First-principles data

Q: What does ωB97M-V/SMD//B3LYP-D4 with 12 explicit outer waters give for the aqueous species Mn(C4H4O6)(H2O)4⁺ (octahedral, quintet, ligand bound by 1 alcohol O and 1 carboxyl O, protonated at alcohol O and carboxyl O; ligand, in any protonation state: L-tartrate)?
A: The net intrinsic atomic orbital charge of the outer-sphere water molecules is 0.51 e.

Task: estimate the LDA result for rutile TiO2 with 2 La for Ti and 1 O vacancy in 8 formula units (lowest arrangement found, (101) film clamped to the lattice of MoO2, space group P1, the ideal rutile cell's axes) (remark: not checked against measurements; the rutile cell is probably only metastable; the rutile cell is partly reconstructed; for one orientation of the dopants; the film keeps a shear from its dopants' order; undoped rutile TiO2 comes out much too soft; includes local shifts around the defects).
Answer: ionic contribution to the polarization based on formal charges 10.6 μC/cm²

Q: What does r2SCAN with half a core hole give for an O atom (neighbours Zn at 1.84 Å (which has 3 O), Ga at 1.85 Å (4 O), Zn at 1.89 Å (3 O); 2.8 Å from the defect) at an O vacancy (charge +2; the missing O was bonded to 1 In and 3 Zn; nearest metals In at 2.2 Å, Zn at 2.3 Å, Zn at 2.4 Å, Zn at 2.5 Å and Ga at 3.6 Å) in InGaZnO4 (amorphous, low density, 5.24 g/cm³) (remark: such values missed their lab check; a learned potential made the glass; includes a lasting rearrangement of the glass)?
A: The O K-edge absorption onset shift relative to the same atom without the defect is -0.06 eV and the O K-edge XAS centroid shift vs. the same atom in the defect-free structure is 0.07 eV.

Task: estimate the rev-vdW-DF2 result for SiH3CH3(ads) → SiH2CH3(ads) + H(ads) on iPr-amd-precovered (1.3 nm⁻²) Ni/Si-terminated NiSi(111) (1.54 nm² cell, iPr-amd: N,N'-diisopropylacetamidinate) (remark: this method missed its lab check on clean surfaces' barriers; an adsorbed state may be short-lived; only an estimate, as no saddle converged).
Answer: activation barrier relative to the adsorbed reactant 0.23 eV

Q: What does HSE give for Si on Al's site next to a vacancy of Al in wurtzite AlN (P63mc) (charge -1, spin 1/2, about C1 symmetry, nucleus: Al with 4 N at 1.87 to 1.90 Å, 1.87 Å from the atom with the most spin, the higher in isotropic coupling's size of 2 such)?
A: The ²⁷Al nuclear quadrupole coupling constant (NQCC) is 4.07 MHz, the EFG asymmetry parameter η is 0.73, the Voronoi spin population of the atom is 0.000 electrons, the net s-electron spin within the atom's projector augmented-wave sphere is -0.003 electrons, the net p-electron spin within the atom's projector augmented-wave sphere is -0.005 electrons and the d contribution to the site's PAW-sphere spin magnetisation is 0.004 electrons.

Q: What does r2SCAN+rVV10 with HSE06 band edges give for In on Ge's site in Ge4SeS3 (P-1) (an ordered alloy, on the 2i site with 3 S neighbours at a mean 2.44 Å, with the pure elements as reservoirs) (remark: not checked against measurements)?
A: The ΔHf (EF = E_VBM + Eg/2) is -0.45 eV and the preferred defect charge q with the electron chemical potential at mid-gap is -1 e.

Q: What does DD-r2SCAN give for Al on C's site in 4H-SiC (P63mc) (on the hexagonal site of C, net spin 1 μB at charge 0 and 0 μB at charge -1, in a metastable form at charge -1) (remark: the same atoms are lower as another defect; such values missed their lab check)?
A: The E(q = 0, Req of q = -1) − E(q = 0, Req of q = 0) is 0.36 eV, the Huang–Rhys factor for lattice relaxation after the charge-state change -1 → 0, evaluated in charge state 0 is 5.3, the accepting-mode phonon energy ħΩ for charge state 0, along the 0/-1 configuration coordinate is 61 meV, the E(q = -1, Req of q = 0) − E(q = -1, Req of q = -1) is 0.38 eV, the Huang–Rhys factor for lattice relaxation after the charge-state change 0 → -1, evaluated in charge state -1 is 5.3 and the accepting-mode phonon energy ħΩ for charge state -1, along the 0/-1 configuration coordinate is 63 meV.

Q: What does HSE06 ΔSCF on r2SCAN+rVV10 geometries give for an O atom (in Cl2HO3Si; bonded to H and O; accepting an H bond from O, donating an H bond to O) of the adsorbed product of the step O-SiHCl2* + O3 → O-SiCl2(OOOH)* (earlier: SiHCl3 binds at O-H and loses Cl as HCl) on (101) surface of α-cristobalite SiO2 with a single-silanol density of 4.9 nm⁻² (θ = 0.61 nm⁻²) (remark: its lab check passed, but had no case like this; the product may have lower forms; less sure, as electrons probably drifted into a level that the hole pulls down)?
A: The BE(O 1s) relative to E_vac of the surface prior to adsorption (single-line experimental calibration) is 539.82 eV and the O 1s BE shift from the substrate signal is 1.87 eV.

Task: estimate the ωB97M-V/SMD//B3LYP-D4 result for the wet-etch reaction in which aqueous HF2⁻ breaks the Si-Si bond of silicon modeled as a SiH(SiH3)2-SiH3 cluster (microsolvated by 2 extra waters, 1 mol/L etchant, associative route) (remark: this method missed its lab check).
Answer: contribution of the gas-phase electronic energy to Δ‡G at T = 25 °C 42.6 kJ/mol, continuum solvation contribution to the Gibbs energy of activation at 25 °C 28.8 kJ/mol, ZPE part of the Gibbs barrier (25 °C) -9.9 kJ/mol, ΔH‡_thermal (25 °C, excl. ZPE) 6.4 kJ/mol and entropy correction (-TΔS) to the Gibbs activation energy at 25 °C 35.2 kJ/mol

Task: estimate the PBE0-D3(BJ) on r2SCAN+rVV10 geometries result for the reaction Sn-O + HBr → Sn-Br + H-O of one molecule with one Sn-O bond in SnO2 in the amorphous state (one representative bond, d(Sn–O) = 2.06 Å, forming ∠Sn–O–Sn = 119° and 131°, attacked Sn bound to 5 O, leaving O to 3 Sn) (remark: a learned potential made the glass; the molecule falls apart with no barrier).
Answer: theoretical zone-centre energy gap of the cell at the product geometry 2.51 eV

Task: estimate the LAK on r2SCAN geometries result for an O atom (bonded to 3 Ga; 3.29 Å from the defect) at an O vacancy holding two H (charge +2; as one H on metal and a hydroxyl; the missing O was bonded to 2 Ga and 1 Zn; nearest metals Ga at 1.9 Å, Ga at 2.2 Å, Zn at 2.6 Å, Ga at 3.0 Å and Ga at 3.6 Å) in amorphous 1:4:1 indium-gallium-zinc oxide (remark: such values missed their lab check; a learned potential made the glass).
Answer: C_Q(¹⁷O) 5.80 MHz

Q: What does LDA on PBEsol geometries give for randomly placed Rh atoms on Cu sites in Cu (copper) (Fm-3m, #225) (defect-to-lattice-site ratio 2.9:100)?
A: The DOS at EF is 0.31 states/(eV atom).

Q: What does r2SCAN-D4//ωB97X-D3(BJ) give for the gas-phase protolysis NbCp(CO)4 + N2H4 → Nb(NH2NH)(CO)4 + CpH (remark: the same calculation in ωB97M-V missed its lab check on activation energies; the saddle lies below the separated products)?
A: The H(TS) − H(separated reactants) at 298 K on the singlet (S = 0) surface is 95.7 kJ/mol.

Task: estimate the r2SCAN ΔSCF result for an added O atom (bonded to 1 Al at 1.86 Å and 3 Mo at 2.08 to 2.19 Å; 1.1 Å outside the electrode's outer plane) at interstitial O (1.1 Å outside the electrode's outer plane) in a stack of Mo(110)/amorphous Al2O3/Mo(110) with an excess of 6.2 O atoms nm⁻² (remark: atoms' shifts narrowly missed their lab check; one small model of the interface; the stack has a lower, rebuilt form; the shift's zero is unsure by a few tenths of an eV).
Answer: O 1s binding energy shift with respect to the average in defect-free amorphous Al2O3 at 3–5.5 Å from the metal -1.27 eV

Q: What does r²SCAN give for an N vacancy with added 2 H near the interface of SiO2 on the polar faces of GaN (1.3 Å into the GaN from interface 1, the Ga face, (0001), of GaN against SiO2) (remark: one site in one model; the defect moves or rebonds away from this site; includes a wider rearrangement of the stack; an unsure charge correction; its depth differs with its charge; not checked against measurements)?
A: The dissociation energy into 2 free H atoms, Fermi level at midgap of GaN is 4.83 eV.

Task: estimate the GGA-PBEsol result for a single C atom adsorbed on Rh(110) (remark: not checked against measurements).
Answer: adatom adsorption energy, E_ads = E(slab+atom) − E(slab) − E(atom) -8.274 eV

Q: What does HSE06-D3(BJ)//r2SCAN+rVV10 give for the reaction O-H* + O-ZnEt* → (O)2Zn* + C2H6 (later ligand exchange; following O-H* + ZnEt2 → O-ZnEt* + C2H6; the grafted Zn is bonded to two O and one OH of the surface) on hydroxylated monoclinic HfO2(001), with 7.6 bridging OH per nm² (1.06 nm² cell) (remark: not checked against measurements)?
A: The reaction energy ΔE with the products at infinite separation is 1.28 eV and the best-site reaction energy to the separated products is 0.76 eV.

Q: What does LAK on r2SCAN geometries give for an O atom (neighbours Zn at 1.92 Å (which has 4 O), Zn at 1.93 Å (4 O), Zn at 2.00 Å (4 O), Zn at 2.03 Å (3 O); 6.33 Å from the defect) at an O vacancy holding one H (charge 0; as H on metal; the missing O was bonded to 2 Ga and 1 Zn; nearest metals Ga at 1.9 Å, Ga at 2.1 Å, Zn at 2.5 Å, Zn at 2.8 Å and Zn at 2.8 Å) in amorphous ternary oxide containing gallium and zinc in a mole ratio of 1 to 5 (remark: a learned potential made the glass; it may ionize in a larger cell; this form is never the stable one in HSE06)?
A: The s-channel spin population in the atom's projector augmented-wave sphere is 0.008 electrons and the α minus β p-electron population in the atom's PAW sphere is 0.045 electrons.

Task: estimate the RPBE on r2SCAN geometries result for W diffusion by exchange with a vacancy in Mo3Al (Pm-3n, #223) (substituting for Mo, as a complex with a vacant Mo site) (remark: the same calculation in r2SCAN missed its lab check).
Answer: activation energy of diffusion at a fixed vacancy concentration 3.26 eV

Task: estimate the DD-PBE0 on r2SCAN geometries result for an additional germanium atom in an amorphous Si-rich SiN:H matrix with 13 atomic percent hydrogen (averaged over the lowest-energy site in each cell) (remark: not checked against measurements; the glass is a bond-switching model).
Answer: ε(0/+2) − Ev 0.86 eV

Q: What does LDA give for antipolar orthorhombic (Pbca) Hf0.5Zr0.5O2 with Ba on 6.25% of the cation sites and compensating vacancies on 3.12% of the O sites (clamped to the polar phase's (001) plane at 0% biaxial strain, in its own lowest orientation, one quasi-random Hf15Zr15Ba2O62 cell) (remark: not checked against measurements)?
A: The minimum pseudocubic lattice parameter is 4.992 Å, the intermediate pseudocubic lattice parameter is 5.064 Å and the longest pseudocubic lattice constant is 5.240 Å.

Task: estimate the harmonic transition-state theory on r2SCAN+rVV10//rev-vdW-DF2 result for CH3NH2(ads) → CH3NH(ads) + H(ads) on Al-terminated NiAl(100) (remark: the same calculation in rev-vdW-DF2 missed its lab check on barriers).
Answer: 200 °C forward rate constant, log10(k/s⁻¹) 5.1, 300 °C forward rate constant, log10(k/s⁻¹) 6.6, 400 °C forward rate constant, log10(k/s⁻¹) 7.6, log10(k_rev/s⁻¹) at 300 °C, per site at unit coverages -2.3 and log10 of the probability of reaction per surface impingement from the gas at 300 °C 0.0

Q: What does r2SCAN on r2SCAN+rVV10 geometries give for a free-standing (001) slab of polar orthorhombic (Pca21) Hf0.5Zr0.5O2 with 8 cation layers (polar c axis, alternating Hf/Zr planes, 1 × (F⁻ added to the positive face, O → F on the negative face) per 26 Å² surface cell) (remark: not checked against measurements; rough, as the bare film leaves this phase)?
A: The reaction energy per pair of surface charges added to the bare film, consuming HF and releasing H2O (negative = favorable) is -1.327 eV.

Q: What does LAK + Landauer transport give for asymmetric coincidence boundary in fcc Ir (Σ27, 35.4°, (1 -4 1)∥(-11 -4 5)) with an O interstitial (rank 40 among 123 sites, lowest MLIP energy first, solute density 1.06 nm⁻²) (remark: the same calculation in r2SCAN missed its lab check on pure metals' clean boundaries; the solute changed the boundary's structure)?
A: The ΔRA relative to the clean boundary is 0.040 fΩ m², the RA is 0.689 fΩ m², the mean electron reflectance with the (1 -4 1) grain as the incident side is 58.4 %, the mean electron reflectance with the (-11 -4 5) grain as the incident side is 57.6 % and the conductance per area from the Landauer formula is 0.8415 ×10¹⁵ S/m².